Calculated properties

Task: estimate the HSE06 hybrid DFT result for a (V_O + 2H) defect near the interface of SiO₂ with the GaN(1-100) substrate (0.7 angstroms inside the SiO₂ (amorphous) from interface 1) (remark: one site in one model; includes a wider rearrangement of the stack; not checked against measurements).
Answer: binding energy (positive if bound) relative to 2 separate atoms of interstitial H 4.6 Å into the amorphous SiO2 (Fermi level at the VBM of GaN) -1.45 eV and binding energy (positive if bound) relative to 2 separate atoms of interstitial H 4.6 Å into the amorphous SiO2 (Fermi level at mid-gap of GaN) 0.07 eV